Calculated properties

We ran DFT (PBEsol) on Sc₃InN₄ in P4/mmm (+2% uniaxial strain along [100], other dimensions held) (remark: without LO-TO splitting) and found that its highest optical phonon frequency at Γ is 609 1/cm.
When CsCl-type LaHg in Pm-3m is calculated with RPBE, the density of states N(E) averaged over approximately EF ± 0.2 eV is 1.512 states/eV per atom and the ⟨vF⟩ is 2.874 10⁵ m/s.
We ran DFT (PBE) on In₅NAs₄ in R3m (+2.25% shear strain between [0001] and [1-100]) and found that its density of states N(E) averaged over approximately EF ± 0.2 eV is 0.100 states/eV per atom, its energy relative to the unstrained structure is 0.900 meV/atom and its τ is 0.477 GPa.
We ran DFT (PBEsol) on TaNbW₂ in P2/m and found that its lattice constant a is 2.779 Å, its cell parameter along the b axis is 4.530 Å, its c lattice constant is 5.307 Å, its density ρ is 16.19 g/cm^3, its average nearest-neighbor distance ⟨dNN⟩ is 2.771 Å and its angle β between the conventional lattice vectors a and c is 99.93 deg.